With r2SCAN ΔSCF on r2SCAN+rVV10 geometries, we obtain for an Al atom (bonded to 2 C and Cl, and to O of the surface) of intact adsorbed AlMe2Cl on pristine am-Al$_{2}$O$_{3}$ surface (coverage 0.90 per nm²) (remark: its lab check passed, but had no case like this; one small patch, and a learned potential made the glass; at best metastable, as a reacted form is lower) an Al 2p3/2 CLS relative to the substrate component of -0.87 eV, an initial-state part of BE(Al 2p3/2) − BE(substrate Al 2p3/2) of -1.06 eV and a final-state relaxation term in BE(Al 2p3/2) − BE(substrate Al 2p3/2) of 0.19 eV. With r2SCAN ΔSCF on r2SCAN+rVV10 geometries, we obtain for a surface Al atom (bonded to 6 Ni and 4 Al; level with the surface's top heavy atom; one of 8 alike) of bare NiAl (110) substrate (remark: its lab check passed, but had no case like this) an Al 2p3/2 CLS relative to the substrate component of -0.17 eV, an initial-state part of BE(Al 2p3/2) − BE(substrate Al 2p3/2) of 0.13 eV and a final-state relaxation term in BE(Al 2p3/2) − BE(substrate Al 2p3/2) of -0.30 eV. Calculations on an Al atom (bonded to 2 C, and to 2 Ru of the surface) of intact adsorbed AlHMe2 on bare RuAl(110) (coverage 1.00 per nm²) with RPBE ΔSCF on r2SCAN+rVV10 geometries (remark: its lab check passed, but had no case like this; partly dissociated, with a bond stretched by over 18%; at best metastable, as a reacted form is lower) yield an Al 2p3/2 CLS relative to the substrate component of 0.17 eV. Calculations on an Al atom (in CH5AlN; bonded to N and C, and to 2 N of the surface) of the adsorbed product of the step N-AlMe2* + NH3 → N-AlMe(NH2)* + CH4 (earlier: AlMe3 monomer binds at N-H and loses Me as CH4) on AlN(10$\bar{1}$0) with 1 ML of NH$_{2}$ on Al and 1 ML of H on N (1 ML = one per top-layer atom of that element) (coverage 1.08 per nm²) with PBEsol ΔSCF on r2SCAN+rVV10 geometries (remark: not checked against measurements; the product may have lower forms) yield an Al 2p3/2 core-level shift vs. Al bonded to 3 C in gas-phase Al(CH3)3 of -2.16 eV.